Crystal & Symmetry & Theory & Result \\
\hline
La2Zn3Al6 & P-62m & DFT-r2SCAN & field gradient Vzz (La) -2.06 ×10²¹ V/m²; field gradient's asymmetry (La) 0.00; quadrupole coupling size (La) 10.3 MHz; highest NQR line (La) 2.20 MHz; field gradient Vzz (Zn) 0.54 ×10²¹ V/m²; field gradient's asymmetry (Zn) 0.78 \\
Ca2Mg3Cu4 & C2/m & DFT-r2SCAN & field gradient Vzz (Ca) -1.75 ×10²¹ V/m²; field gradient's asymmetry (Ca) 0.16; quadrupole coupling size (Ca) 1.72 MHz; highest NQR line (Ca) 0.368 MHz \\
Mg3Rh5Si2 & P4/mbm & DFT-r2SCAN & field gradient Vzz (Si) -1.51 ×10²¹ V/m²; field gradient's asymmetry (Si) 0.99 \\
RbMgFe2Br8 & P1 & r²SCAN+U+rVV10 & field gradient Vzz (Rb) 0.36 ×10²¹ V/m²; field gradient's asymmetry (Rb) 0.91; quadrupole coupling size (Rb) 1.17 MHz; highest NQR line (Rb) 0.659 MHz; field gradient Vzz (Mg) 0.27 ×10²¹ V/m²; field gradient's asymmetry (Mg) 0.48 \\
Nd(NO3)(SO4)·3H2O & P2_1/m & r²SCAN+rVV10 & field gradient Vzz (N) -0.57 ×10²¹ V/m²; field gradient's asymmetry (N) 0.32; quadrupole coupling size (N) 0.280 MHz; highest NQR line (N) 0.233 MHz; field gradient Vzz (S) 0.70 ×10²¹ V/m²; field gradient's asymmetry (S) 0.27 \\
TiPdCd & P4/nmm & DFT-r2SCAN & field gradient Vzz (Ti) 2.71 ×10²¹ V/m²; field gradient's asymmetry (Ti) 0.00; quadrupole coupling size (Ti) 16.2 MHz; highest NQR line (Ti) 3.47 MHz; field gradient Vzz (Pd) -6.26 ×10²¹ V/m²; field gradient's asymmetry (Pd) 0.00 \\
Cu2GaS3 & Cc & DFT-r2SCAN & field gradient Vzz (Ga) -2.66 ×10²¹ V/m²; field gradient's asymmetry (Ga) 0.82; quadrupole coupling size (Ga) 11.0 MHz; highest NQR line (Ga) 6.09 MHz \\
HfFeCo2B & P4/mmm & DFT-r2SCAN & field gradient Vzz (Hf) 3.40 ×10²¹ V/m²; field gradient's asymmetry (Hf) 0.00; quadrupole coupling size (Hf) 277 MHz; highest NQR line (Hf) 59.4 MHz; field gradient Vzz (Fe) -3.67 ×10²¹ V/m²; field gradient's asymmetry (Fe) 0.00 \\
MnCu7Al4 & P-1 & DFT-r2SCAN & field gradient Vzz (Mn) -1.24 ×10²¹ V/m²; field gradient's asymmetry (Mn) 0.35; quadrupole coupling size (Mn) 9.92 MHz; highest NQR line (Mn) 2.91 MHz \\
Rb3K3Te4Se2 & P-62m & r²SCAN+rVV10 & field gradient Vzz (Rb) 0.72 ×10²¹ V/m²; field gradient's asymmetry (Rb) 0.57; quadrupole coupling size (Rb) 2.33 MHz; highest NQR line (Rb) 1.23 MHz; field gradient Vzz (K) -0.33 ×10²¹ V/m²; field gradient's asymmetry (K) 0.22 \\
Cs2BeHfTe4 & Fddd & r²SCAN+rVV10 & field gradient Vzz (Te) 18.6 ×10²¹ V/m²; field gradient's asymmetry (Te) 0.16 \\
SrCaHgAs2 & Cmc2_1 & r²SCAN+rVV10 & field gradient Vzz (Sr) 3.16 ×10²¹ V/m²; field gradient's asymmetry (Sr) 0.01; quadrupole coupling size (Sr) 23.3 MHz; highest NQR line (Sr) 3.88 MHz; field gradient Vzz (Ca) 1.15 ×10²¹ V/m²; field gradient's asymmetry (Ca) 0.14 \\
La3CoIn3Sn2 & P-62m & DFT-r2SCAN & field gradient Vzz (Sn) -18.0 ×10²¹ V/m²; field gradient's asymmetry (Sn) 0.00 \\
La5Ir2Sn & I4/mcm & DFT-r2SCAN & field gradient Vzz (Sn) -3.69 ×10²¹ V/m²; field gradient's asymmetry (Sn) 0.00 \\
PrPtSi & I4_1md & DFT-r2SCAN & field gradient Vzz (Si) 1.49 ×10²¹ V/m²; field gradient's asymmetry (Si) 0.36 \\
Tl2AgUSe4 & P2/m & r²SCAN+rVV10 & field gradient Vzz (Ag) 1.30 ×10²¹ V/m²; field gradient's asymmetry (Ag) 0.68 \\
ZnCoTe3O8 & C2 & r²SCAN+U & field gradient Vzz (Zn) 2.10 ×10²¹ V/m²; field gradient's asymmetry (Zn) 0.83; quadrupole coupling size (Zn) 6.19 MHz; highest NQR line (Zn) 1.68 MHz; field gradient Vzz (Co) -6.98 ×10²¹ V/m²; field gradient's asymmetry (Co) 0.62 \\
V4WRh & C2/m & DFT-r2SCAN & field gradient Vzz (W) 21.0 ×10²¹ V/m²; field gradient's asymmetry (W) 0.28; field gradient Vzz (Rh) 9.02 ×10²¹ V/m²; field gradient's asymmetry (Rh) 0.25 \\
SrLaPdAg & Amm2 & DFT-r2SCAN & field gradient Vzz (Sr) 1.92 ×10²¹ V/m²; field gradient's asymmetry (Sr) 0.61; quadrupole coupling size (Sr) 14.1 MHz; highest NQR line (Sr) 2.28 MHz; field gradient Vzz (La) 5.10 ×10²¹ V/m²; field gradient's asymmetry (La) 0.46 \\
LaRh4B4 & P42/n & DFT-r2SCAN & field gradient Vzz (La) 15.5 ×10²¹ V/m²; field gradient's asymmetry (La) 0.00; quadrupole coupling size (La) 77.2 MHz; highest NQR line (La) 16.5 MHz; field gradient Vzz (Rh) 3.23 ×10²¹ V/m²; field gradient's asymmetry (Rh) 0.97 \\
Y2Hf3Si4 & P2_1/c & DFT-r2SCAN & field gradient Vzz (Y) 3.98 ×10²¹ V/m²; field gradient's asymmetry (Y) 0.64 \\
HoCuSi & P63/mmc & DFT-r2SCAN & field gradient Vzz (Cu) 7.32 ×10²¹ V/m²; field gradient's asymmetry (Cu) 0.00; quadrupole coupling size (Cu) 38.9 MHz; highest NQR line (Cu) 19.5 MHz; field gradient Vzz (Si) 0.40 ×10²¹ V/m²; field gradient's asymmetry (Si) 0.00 \\
Sc3Ir3Ge2B & P-62m & DFT-r2SCAN & field gradient Vzz (Sc) -0.81 ×10²¹ V/m²; field gradient's asymmetry (Sc) 0.04; quadrupole coupling size (Sc) 4.28 MHz; highest NQR line (Sc) 0.918 MHz; field gradient Vzz (Ge) -2.47 ×10²¹ V/m²; field gradient's asymmetry (Ge) 0.00 \\
Cs3LaBi2Te6 & C2/m & r²SCAN+rVV10 & field gradient Vzz (La) 3.55 ×10²¹ V/m²; field gradient's asymmetry (La) 0.11; quadrupole coupling size (La) 17.7 MHz; highest NQR line (La) 3.79 MHz; field gradient Vzz (Bi) -3.56 ×10²¹ V/m²; field gradient's asymmetry (Bi) 0.04 \\